{"compound": "C4 Ir1 Ti6", "space_group": "Cmcm, no. 63", "method": "r²SCAN", "Vzz(Ir) [×10²¹ V/m²]": -24.6, "asymmetry parameter of the electric field gradient at Ir": 0.01, "absolute value of eQV_zz/h at the iridium nucleus [MHz]": 485, "highest Ir NQR frequency [MHz]": 242}
{"compound": "Ir1 La1 Rh1 Sb2", "space_group": "P4/nmm, no. 129", "system": "193Ir Mössbauer effect", "method": "r²SCAN", "Ir quadrupole splitting [mm/s]": -0.75, "Vzz(Ir) [×10²¹ V/m²]": -4.87, "asymmetry parameter of the electric field gradient at Ir": 0.00}
{"compound": "Mn1 O6 Ti1 V2", "space_group": "P1, no. 1", "method": "r²SCAN", "Curie transition temperature [K]": 206, "TMF [K]": 306, "magnon energy bandwidth [meV]": 123, "stiffness constant D in the magnon dispersion E = Dq² [meV Å²]": 765, "micromagnetic exchange stiffness [pJ/m]": 2.9}
{"compound": "Na2SrMnBr8", "space_group": "P2/m", "method": "r2SCAN + SOC", "Mn orbital magnetic moment (spin quantization axis along [0.82 0 1]) [μ_B]": 0.044}
{"compound": "Rb2Ag2F7", "space_group": "P-1", "method": "r2SCAN shifted to the HSE06 gap", "real refractive index (589 nm)": 1.05}
{"compound": "Au4 Sc1 V1", "space_group": "P4/mmm, no. 123", "method": "r2SCAN + SOC", "magnetocrystalline anisotropy energy per unit volume [MJ/m³]": 0.16, "magnetocrystalline energy [meV per magnetic atom]": 0.10}
{"compound": "Ba2 Bi1 S5 Sb1", "space_group": "Cmc2_1, no. 36", "system": "p-type conduction", "method": "r2SCAN + SOC", "remark": "The undoped crystal's own electrons and holes change the coefficient by 10 μV/K or more up to 10²⁰ per cm³ at 300 K, up to 10²⁰ at 600 K and up to 10²⁰ at 900 K, and the second set's often at heavier doping and lower temperature too. Those values hang on the gap, and on giving electrons and holes the same relaxation time. r2SCAN can close a real gap. HSE06 gives these bands a gap of 0.22 eV", "300 K Seebeck coefficient when doped to 1e+21 carriers per cubic centimeter [μV K⁻¹]": 19}
{"compound": "wolframite indium tantalate", "space_group": "P2/c, no. 13", "system": "interstitial Ta (Ta_{i}), under the most favorable growth conditions for the defect", "method": "r2SCAN with HSE06 band edges", "remark": "further charges may be stable", "charge-state +2 formation energy (EF at the VB maximum) [eV]": -1.99}
{"compound": "Fe7 Zn1", "space_group": "I4/mmm, no. 139", "method": "r²SCAN", "universal anisotropy index A^U": 3.0}
{"compound": "Ca7 Sr5", "space_group": "Pmm2, no. 25", "method": "r²SCAN", "magnetic moment per atom [μB per atom]": 0.00}
{"compound": "K1 Np1 Rb2 S4", "space_group": "P2/m, no. 10", "method": "r2SCAN+rVV10 shifted to the HSE06 gap", "absorption coefficient at 589 nm from direct transitions [per μm]": 16}
{"compound": "A-site-ordered perovskite TbCu3Fe4O12", "system": "at T = 600 K", "method": "r2SCAN+U", "frequency at 50% cumulative lattice thermal conductivity [cm⁻¹]": 64, "frequency at 90% cumulative lattice thermal conductivity [cm⁻¹]": 395}